Computed values

With HSE06, we obtain for MgHg2Zn3O6 (P3m1, no. 156) a volume per atom of 13.5 Å³/atom.